Formula  Symmetry  Case  Functional  Remark  Result
hydroxylated m-ZrO2(-111) slab carrying 4.5 bridging OH per nm²  -  reaction [C4H9O]* + Ru(tmm)(CO)3 → [C4H9O]Ru(tmm)(CO)2* + CO (Ru(tmm)(CO)3 = tricarbonyl(trimethylenemethane)ruthenium) at a full inhibitor layer of butanal (bound by butanal + H* → C4H9O*; 3.0 per nm²), slab cell with a surface area of 1.33 nm²  ωB97M-V//r2SCAN+rVV10  not checked against measurements; an unconfirmed saddle  ΔETS (vs. separated reactants) 1.16 eV; activation energy Ea referenced to the adsorbed state 1.84 eV
InGaZnO4 quenched into the amorphous state at 3 K ps⁻¹  -  O atom (bonded to 1 In, 1 Ga and 2 Zn at 1.95 to 2.22 Å), quenched sample no. 3, free of defects  r2SCAN with semicore states  such values missed their lab check; a learned potential made the glass  ¹⁷O quadrupole coupling C_Q (eQV_zz/h) 3.34 MHz
amorphous SiO2 with one OH group per six Si atoms (Si36O75H6 model)  -  reaction Si-OH + HCl → Si-Cl + H2O of one molecule with one Si-OH bond, attack on the Si of one SiO4 unit, at a 1.62 Å bond selected for a low-lying product, leaving O attached to 1 H and 1 Si at an angle of 124°  transition-state theory on r2SCAN+rVV10  not checked against measurements; the glass is a bond-switching model; no tunnelling or back reaction  log₁₀ A (pre-exponential factor A in s⁻¹, with zero-point correction, 25 °C) 11.3; intrinsic rate constant at 400 °C with the molecule in place at the bond (log10 of the value in s⁻¹) 3.9; log10(r/s⁻¹) for the per-bond rate r at 400 °C and an equilibrium gas pressure of 1 bar -1.7; log₁₀ A (pre-exponential factor A in s⁻¹, with zero-point correction, 400 °C) 11.8; intrinsic rate constant at 900 °C with the molecule in place at the bond (log10 of the value in s⁻¹) 7.4; log10(r/s⁻¹) for the per-bond rate r at 900 °C and an equilibrium gas pressure of 1 bar 1.2
α-cristobalite SiO2(101) with 4.9 single silanols per nm²  -  C atom (in C2F4; bonded to 2 F and C, and to O of the surface) of reacted C2F4 (turned into C2HF4O (with OH from the slab, on Si)), coverage 0.61 per nm²  PBEsol ΔSCF on r2SCAN+rVV10 geometries  its lab check passed, but had no case like this; other products may be lower  C 1s BE (vs. E_vac of the adsorbate-free surface, one-point calibration to experiment) 296.80 eV
amorphous ternary oxide containing gallium and zinc in a mole ratio of 2 to 1  -  Ga atom (bonded to 4 O at 1.83 to 1.90 Å), quenched sample no. 2, free of defects  r2SCAN with semicore states  such values missed their lab check; a learned potential made the glass  ⁷¹Ga C_Q -16.6 MHz
gaseous BF2I⁺  -  doublet, cation of: difluoroiodoborane  ωB97X-D3(BJ)  -  q_Hirshfeld(B) 0.43 e; Hirshfeld net atomic charge on each fluorine -0.06 e; q_Hirshfeld(I) 0.69 e; Hirshfeld spin on B 0.02; Hirshfeld spin density on each fluorine atom 0.01; Hirshfeld spin on I 0.97
gas-phase dissociation Y(EtCp) → Y + EtCp  -  -  ωB97M-V//ωB97X-D3(BJ)  not checked against measurements; a ground state's spin is unsure; an atom's spin-orbit lowering may be too small  bond dissociation energy (BDE) at 0 K 4.00 eV
Nb(110) with 7.3×10¹⁴ cm⁻² F adsorbed on the terrace  -  etch step *NbF2 + *F → NbF3(g) (the Nb is an adatom, and takes F from the terrace), A = 1.23 nm² per surface cell  rev-vdW-DF2//r2SCAN+rVV10  not checked against measurements; a structure isn't fully relaxed  E(adsorbed product, lowest form found) − E(reactant state) 0.38 eV
gaseous ZnEt(NMe2)  -  name: (dimethylamido)(ethyl)zinc  binary-encounter-Bethe (BEB) theory on Hartree-Fock orbitals with an ωB97M-V threshold  not checked against measurements  peak total electron-impact ionisation cross-section 16.6 Å²; position of the maximum in the electron ionisation cross-section 76 eV
gas-phase dissociative ionization e⁻ + Si(nPr)Cl2 → Si(nPr)Cl⁺ + Cl + 2 e⁻  -  -  B2GP-PLYP-D3(BJ)//ωB97X-D3(BJ)  not checked against measurements  0 K thermochemical threshold energy 11.51 eV
one F atom replacing one O atom in amorphous In-Ga-Zn oxide (In:Ga:Zn atomic ratio 2:3:1)  -  at an O site with original Ga–O bonds of 1.86 and 2.06 Å and In–O bonds of 2.20 and 2.23 Å, EF at the CBM, referenced to ½F2 and ½O2  HISS  a learned potential made the glass; not checked against measurements; one site in one model; includes a lasting rearrangement of the glass  defect formation energy, q = -1 0.46 eV
O substituting for N at the 180° domain wall on (21-30) in wurtzite AlN  -  IDB*, 1 kink/2½ cells, kinks shift with the DW step, ε_biaxial = +2% ⊥ polar axis, q = +1, 1 defect/82 Å² of DW  r2SCAN+rVV10  not checked against measurements; uncorrected for its images' field, which can attract the wall  activation energy for the domain wall to step through the defect (easier direction) 0.679 eV; domain-wall step barrier through the defect, harder direction 0.680 eV; overall energy barrier for the domain wall to pass the defect, easier direction 0.956 eV; highest overall energy barrier for domain-wall motion past the defect in the harder direction 1.011 eV
Sb-substituted 3C-SiC (F-43m, 1.56% of the C sublattice, dopant concentration 7.6×10²⁰ cm⁻³)  -  periodic neutral impurities, r2SCAN lattice of the undoped host, spin-orbit coupling neglected  r2SCAN  not checked against measurements  Fermi-surface band velocity as a fraction of the undoped band's, corrected for folding by the dopant superlattice 1.01; Bloch spectral weight of the unfolded band at the Fermi level EF 85 %; Sb-derived fraction of the band at the Fermi level EF 3.4 %; fraction of the band on the replaced host atom prior to doping, at the Fermi surface 0.4 %
MgAl2O4 spinel  Fd-3m  Cu on Mg's site  r2SCAN with HSE06 band edges  this method missed its lab check on levels  zero-phonon energy for hole capture at a centre of charge -1 4.05 eV; E_rel (h⁺ capture at q = -1) 0.92 eV; mean energy of the phonons coupled to hole capture by a centre of charge -1 87 meV; HR factor S, lower limit (h⁺ capture, charge state -1) 10.6; ΔEb (classical, nonradiative hole capture, q = -1) 2.66 eV; emission bandwidth at room temperature for hole capture by a center of charge -1 0.69 eV
CCCHCHC(C)CC(ads) → CHCHCC(ads) + CCCC(ads) on Ru(10-15)  -  -  RPBE//rev-vdW-DF2  not checked against measurements  ΔEr (each adsorbed species calculated separately) 0.18 eV
amorphous ternary oxide containing gallium and zinc in a mole ratio of 5 to 1  -  12 O atoms (those within 4 Å of the defect) at an O vacancy (charge +2; the missing O was bonded to 3 Ga; nearest metals Ga at 2.3 Å, Ga at 2.3 Å, Ga at 2.6 Å, Ga at 2.8 Å and Ga at 3.5 Å)  r2SCAN  not checked against measurements; a learned potential made the glass; without the cell's charged background, about 0.2 eV higher per unit of positive charge  average initial-state O 1s core-level binding energy shift relative to the same atoms in the defect-free structure -0.06 eV
aqueous cleavage of the Ga-N bond of [Ga(OH)3-NH2]⁻ (a cluster model of GaN in an alkali) by HF with H3O⁺  -  3 additional explicit water molecules, 1 M preassociated etchant, incoming ligand binds to the metal first  PBE0-D3(BJ)/SMD//B3LYP-D4  this method missed its lab check; includes the metal's uptake of water; the metal may hold too few waters  free energy of the pre-reaction complex with respect to the isolated reactants at 25 °C -123.8 kJ/mol; Gibbs free energy of the first transition state (Ga-F bond formation) relative to the separated reactants at 25 °C -104.7 kJ/mol; ΔG of the intermediate vs. separated reactants (bond intact, new ligand other than H2O on the metal, 25 °C) -141.1 kJ/mol; free energy of the second transition state (Ga–N bond breaking) relative to the isolated reactants at 25 °C -101.6 kJ/mol; G_rel of the product complex (25 °C, reference: infinitely separated reactants) -144.5 kJ/mol
gas-phase reaction SeH(OMe) → SeH2 + HCHO  -  -  ωB97M-V  -  magnitude of the imaginary frequency at the transition state 1228 1/cm; transition-state C-H bond length (bond being broken) 1.283 Å; transition-state Se-O bond length (bond being broken) 2.308 Å; r‡(Se···H), forming 1.881 Å
conversion of ZnF* + H* to Zn* + HF* over the molybdenum (110) surface  -  -  harmonic transition-state theory on rev-vdW-DF2  this method missed its lab check on barriers; probably too high; only an estimate, as no saddle converged  200 °C forward rate constant per site at unit coverages, log10(k/s⁻¹) -2.4; 300 °C forward rate constant per site at unit coverages, log10(k/s⁻¹) 0.8; 400 °C forward rate constant per site at unit coverages, log10(k/s⁻¹) 3.1; log₁₀(k_−1/s⁻¹), reverse step, per site with θ = 1 for each reacting adsorbate, T = 300 °C 12.0
reaction Nb(CO)* → Nb* + CO* on Si-terminated NbSi2(10-12)  -  -  r2SCAN+rVV10//rev-vdW-DF2  this method puts whole depositions too far uphill; the surface itself rearranges  ΔEr (each adsorbed species calculated separately) 0.32 eV
wurtzite AlN(0001) film sandwiched between Ti-terminated TiN(111) electrodes under short-circuit conditions  -  16 cation layers, rock-salt TiN strained to match the film, abrupt interfaces, single domain, layers numbered along the polarization direction  r2SCAN+rVV10  not checked against measurements  mean Bader charge per cation in cation plane 1 2.39 e; mean Bader charge per cation in cation plane 2 2.40 e; mean Bader charge per cation in cation plane 3 2.40 e; mean Bader charge per cation in cation plane 4 2.40 e; mean Bader charge per cation in cation plane 5 2.40 e; mean Bader charge per cation in cation plane 6 2.40 e
polar o-phase (Pca21) HfO2(001) with RhAl(110) top and bottom contacts shorted together  -  8-cation-layer film, RhAl (CsCl structure) strained to the film lattice, abrupt monodomain model, polarization referenced to the cubic fluorite phase and pointing from the first layer to the last  r2SCAN+rVV10  not checked against measurements  mean Bader charge per cation in cation plane 7 2.65 e; mean Bader charge per cation in cation plane 8 2.40 e
nickel–bromine neutral-atom pair in isolation  -  pair energy minus the sum of the isolated-atom energies, lowest state found  scalar-relativistic r2SCAN  not checked against measurements  interaction potential at an internuclear distance of 2 Å -3.235 eV
pristine Si(100) in the p(2×2) asymmetric-dimer structure  -  band of the rock of CH3 bonded to C (mixed with the C-C stretch of CH3 bonded to C; N-C stretch of CH3 bonded to N; the 3rd highest in wavenumber of 4 such; 2 modes per cell) at the reacting site after the step Hf(NEtMe)4 → Hf(NEtMe)3* + NEtMe*, A_cell = 1.2 nm²  r2SCAN+rVV10  the product may have lower forms  harmonic wavenumber of the lowest mode in the band 1000 1/cm; maximum harmonic wavenumber among the band's modes 1019 1/cm; harmonic IR band position for out-of-plane polarization 1011 1/cm; harmonic vibrational frequency (E ∥ surface) 1016 1/cm